Simulation summary

1. CCHCHCHCO adsorbed on the Ir (100) facet: r2SCAN+rVV10//rev-vdW-DF2 (remark: the same calculation in rev-vdW-DF2 missed its lab check) formation energy (against CH4(g), H2O(g) and H2(g)) 5.21 eV
2. HCOO on Cp-precovered Ru(0001) (1.3 Cp/nm²), slab area 1.59 × 10⁻¹⁴ cm² per cell: optB88-vdW//rev-vdW-DF2 (remark: the same calculation in rev-vdW-DF2 missed its lab check on clean surfaces) formation energy (against H2O(g), CH4(g) and H2(g)) 0.36 eV
3. P on In's site near the interface of Al2O3 on In-terminated InP(001), 0.4 Å into the InP from interface 1, the upper cation-terminated (001) face of InP against Al2O3, at a site bonded to 3 O + 2 P, Fermi level at the VBM of InP, against black P and tetragonal In: HSE06 (remark: one site in one model; includes a wider rearrangement of the stack; a hybrid's energy for a metal is a doubtful reference; not checked against measurements) formation energy (charge +2) -0.44 eV
4. silicon on the aluminum site near the interface of a-Al2O3 on a-InGaZnO4, 0.9 Å into the amorphous Al2O3 from interface 1, at a site bonded to 4 O, Fermi level at the VBM of amorphous InGaZnO4, against Si and fcc Al: r²SCAN (remark: one site in one model; not checked against measurements) formation energy (charge +1) -0.63 eV